Simulation summary

With DFT-r2SCAN, we obtain for an In atom (bonded to 5 O; 2.90 Å from the defect) at an O vacancy holding one H (charge -1; as H on metal; the missing O was bonded to 1 In and 2 Ga; nearest metals Ga at 1.9 Å, In at 2.5 Å, Ga at 2.7 Å, In at 3.0 Å and In at 3.6 Å) in amorphous In-Ga-Zn oxide (In:Ga:Zn = 1:2:1) (remark: not checked against measurements; a learned potential made the glass; metals trap two of the electrons, and in HSE06 such forms are almost never as stable as charge +1; includes a lasting rearrangement of the glass; without the cell's charged background, about 0.2 eV higher per unit of positive charge; with the core hole its sign may differ) an initial-state chemical shift of the In 1s binding energy from its mean in the defect-free film of 0.64 eV and an initial-state In 1s core-level binding energy shift relative to the same atom in the defect-free structure of 0.11 eV.
With DFT-r2SCAN, we obtain for wurtzite AlN containing 8.33 at.% gadolinium relative to total cations ((0001) film, ε_xx = ε_yy = -1%, single SQS cell (Al44Gd4N48)) (remark: not checked against measurements) a static dielectric constant perpendicular to c at fixed strain of 8.45 and an ε_zz (static, z ∥ c) at constant strain of 10.11.
Calculations on MnP-type NiSi (Pnma, No. 62) with RPBE + Boltzmann transport (remark: the same calculation in r2SCAN missed its lab check) yield an electrical resistivity due to phonon scattering at 295 K, current along a of 9.46 μΩ·cm, a phonon-limited electrical resistivity along b at 295 K of 10.7 μΩ·cm, an electron-phonon resistivity at 295 K along [001] of 10.6 μΩ·cm and an average electrical resistivity over crystal directions at 295 K, phonon scattering only of 10.2 μΩ·cm.
Calculations on the gas-phase dissociative ionization e⁻ + GaH2(AsH3) → GaH(AsH3) + H⁺ + 2 e⁻ with B2GP-PLYP-D3(BJ)//ωB97X-D3(BJ) (remark: not checked against measurements) yield a thermochemical reaction threshold ΔE(0 K) of 15.38 eV.
With RPBE ΔSCF on r2SCAN+rVV10 geometries, we obtain for a C atom (in C5H4; bonded to 2 C, and to 2 Mo of the surface) of the adsorbed product of the step C5H5* → C5H4* + H* (earlier: Cp is adsorbed alone) on clean Mo(110) surface (0.89 nm⁻² coverage) (remark: its lab check passed, but had no case like this; the product may have lower forms) a C 1s core-level binding energy relative to E_F (calibrated against one experimental peak) of 283.91 eV.
Calculations on the gas-phase reaction RuCpEt(CO)2 + HF → RuEtF(CO)2 + CpH with ωB97M(2)//PBE0-D3(BJ) (remark: not checked against measurements) yield a reaction enthalpy at 298 K of 183.2 kJ/mol.
With DFT-r2SCAN, we obtain for an O atom (bonded to 1 In, 1 Ga and 2 Zn; 3.30 Å from the defect) at an O vacancy holding two H (charge +2; as one H on metal and a hydroxyl; the missing O was bonded to 2 In and 1 Ga; nearest metals Ga at 1.9 Å, In at 2.0 Å, In at 2.3 Å, Ga at 3.3 Å and Zn at 3.6 Å) in InGaZnO4 quenched into the amorphous state at 3 K ps⁻¹ (remark: not checked against measurements; a learned potential made the glass; without the cell's charged background, about 0.2 eV higher per unit of positive charge; with the core hole its sign may differ) an initial-state chemical shift of the O 1s binding energy from its mean in the defect-free film of 0.88 eV and an initial-state O 1s core-level binding energy shift relative to the same atom in the defect-free structure of 0.71 eV.
Calculations on the point defect Co_{i} in diamond (C) (in the most stable geometry along its diffusion pathway) with DFT-PBEsol (remark: a rival form or path lies close; the same calculation in r2SCAN missed its lab check) yield a defect relaxation volume for q = 0 of 15.8 Å³.
Calculations on a surface Hf atom (bonded to 6 O, and to P of the adsorbate; 1.1 Å below the adsorbate-free surface's top heavy atom) beside intact adsorbed PH3 on bare (-111) surface of monoclinic HfO2 (0.76 nm⁻² coverage) with r2SCAN on r2SCAN+rVV10 geometries yield a ground-state q_Bader(Hf) of 2.61 e and a final-state partial charge on Hf from Bader analysis, including the charge of the core hole of 2.71 e.
With DFT-r2SCAN, we obtain for the Σ51 (551)[1-10] symmetric tilt grain boundary in rock-salt TaC (remark: not checked against measurements) a γ_GB of 1.937 J m-2 and an excess volume per unit area of 0.23 Å.
With ωB97M-V//ωB97X-D3(BJ), we obtain for the gas-phase dissociation GaMe(nPr)⁻ → GaMe + nPr⁻ (remark: not checked against measurements) a reaction energy for dissociation at 0 K of 2.28 eV.
Calculations on the point defect B_{Si} in β-Si3N4 (spin magnetic moments of 1 and 0 μB in charge states 0 and -1, respectively) with HISS (remark: from an extrapolated curve; such barriers missed their lab check, and real ones can be far lower) yield a classical barrier for hole capture at charge state -1 (configuration-coordinate diagram) of 0.03 eV.
Calculations on the reaction Zr(CH3)2* + 2 F* → Zr vacancy + ZrF2(CH3)2(g) at a top Zr atom (originally bonded to 6 F) on (-111) face of β-ZrF4 (1.80 nm^2 surface supercell) with HSE06-D3(BJ)//r2SCAN+rVV10 (remark: not checked against measurements) yield an energy required for desorption of the etch product of 2.01 eV.
Calculations on Mg_{Si}-Va_{O} in alpha-quartz SiO2 (ground-state configuration in each charge state) with DFT-r2SCAN (remark: not checked against measurements) yield a charge-state -2 relaxation volume, Fermi level pinned to the valence band edge of 11.3 Å³, a relaxation volume of the defect with charge -2, electron chemical potential at the CBM of -18.5 Å³, a rate of change of the formation energy with equibiaxial tensile strain in (001), charge -2, Fermi level at the top of the valence band of -57 meV/%, a dE_f/dε for uniaxial stress ∥ [100] (ε > 0 in tension, q = -2, E_F = E_VBM, min. over orientations) of -40 meV/% and a max ∂E_form/∂ε for [100] uniaxial stress, tension positive, maximum taken over orientations, charge state q = -2, ε_F = VBM of -6 meV/%.
With PBEsol (partly with r2SCAN force constants) + T-matrix, we obtain for the point defect F_{N} in BN (F-43m, No. 216) (defect charge of +2) (remark: not checked against measurements; the defect's scattering is probably a little low; a weak resonance can come from the cell's size) a resonance frequency for phonon scattering of 6.9 THz.
Calculations on the lithium barium silicide Li2BaSi (Pmmn, No. 59) (r²SCAN meta-GGA geometry, axes labelled b, c, a from longest to shortest) with HSE06 + Boltzmann transport with a constant mean free path (remark: not checked against measurements; its Fermi surface is small, so slight doping could change this greatly) yield a transverse ordinary magnetoresistance Δρ/ρ_0 (three-axis mean, B × mean free path = 100 T·nm) of 2.5 %, a transverse ordinary magnetoresistance Δρ/ρ_0 (three-axis mean, B × mean free path = 1000 T·nm) of 130 %, a three-axis-averaged longitudinal orbital magnetoresistance at Bλ = 100 T·nm of 0.13 % and a three-axis-averaged longitudinal orbital magnetoresistance at Bλ = 1000 T·nm of 0.94 %.
Calculations on tricarbonyl(cycloheptatriene)molybdenum adsorbed on a full inhibitor layer of butanal (bound by butanal → C4H7O* + ½ H2; 5.6 per nm²) on clean TiN(100) (simulation cell cross-section 1.78 nm²) with r2SCAN+rVV10 (remark: its electronic state is in doubt) yield a d(O_mol···H_inh), shortest of 2.45 Å, a z-position of the precursor Mo relative to the top heavy atom of the undisturbed layer of 1.4 Å and a net QTAIM (Bader) charge of the adsorbed species of -0.02 e.
With harmonic transition-state theory on r2SCAN+rVV10//rev-vdW-DF2, we obtain for the fragmentation of surface-bound Mo(NH2)(HF)F into surface-bound Mo(NH2)F and HF on the (001) face of beta-Mo2N terminated by molybdenum and nitrogen (remark: the same calculation in rev-vdW-DF2 missed its lab check on barriers) a log₁₀ of the forward rate constant k_f (s⁻¹) at 200 °C of 11.2, a log₁₀ of the forward rate constant k_f (s⁻¹) at 300 °C of 11.5, a log₁₀ of the forward rate constant k_f (s⁻¹) at 400 °C of 11.7 and a 300 °C reverse rate constant per site at unit coverages, log10(k/s⁻¹) of 11.8.
Calculations on Al-terminated CsCl-type NiAl(111) with 7.8 O atoms per nm², deposited at random and annealed (averaged over 2 independent structures, in-plane cell area 128 Å²) with DFT-r2SCAN (remark: not checked against measurements) yield a k∥-conserving fraction of electron reflection of 0.31 and a proportion of electrons scattered into another band on reflection of 0.16.
Calculations on the reaction Cu(iPr-amd)* → Cu* + iPr-amd* on Cu(111) (iPr-amd: N,N'-diisopropylacetamidinate) with harmonic transition-state theory on RPBE//rev-vdW-DF2 yield a log₁₀ of the forward rate constant k_f (s⁻¹) at 200 °C of 4.5, a log₁₀ of the forward rate constant k_f (s⁻¹) at 300 °C of 5.8, a log₁₀ of the forward rate constant k_f (s⁻¹) at 400 °C of 6.8, a 300 °C reverse rate constant per site at unit coverages, log10(k/s⁻¹) of 8.8 and a log10 γ at 300 °C, γ = reaction probability per gas-surface collision of -3.9.
Calculations on In2O3:Zr (Ia-3, 6.25% of In sites, [Zr] = 1.9×10²¹ cm⁻³) (dopants: neutral and periodic, site neighbors: 6 O, lattice: undoped r2SCAN, site symmetry: 2, SOC: off) with TASK on r2SCAN geometries (remark: not checked against measurements) yield a theoretical undoped band-gap energy E_g0 of 2.665 eV.
With HSE06 on r2SCAN+rVV10 geometries, we obtain for a bilayer of WSSe (S-W-Se from the bottom) in AbA CbC stacking (sites lettered from the bottom, anions in capitals) (remark: not checked against measurements) a vacuum-aligned VBM at Γ (upper-side vacuum) of -4.711 eV, a contribution of layer 1 from the bottom to the valence band maximum of 84 %, a contribution of layer 2 from the bottom to the valence band maximum of 16 %, a K-point conduction-band minimum (CBM) measured from the upper-surface vacuum level of -3.263 eV, a CBM weight on layer 1 from the bottom of 0.00 % and a CBM weight on layer 2 from the bottom of 100 %.
Calculations on the aqueous conversion of [MoO2Cl(OH)(H2O)2] (distorted octahedral, singlet) to [MoO2Cl(OH)] (tetrahedral, singlet) (balanced by liquid water) with r2SCAN-D4/SMD//B3LYP-D4 with no outer waters (remark: not checked against measurements) yield a standard free energy change ΔG° at 25 °C of 8.4 kJ/mol.
Calculations on iPrOH adsorbed on bare monoclinic WO3(001) (coverage 0.92 per nm², intact) with rev-vdW-DF2//r2SCAN+rVV10 (remark: distant slab atoms move, so it may depend on the cell's size) yield an E_ad (negative values indicate attraction to the surface) of -1.29 eV.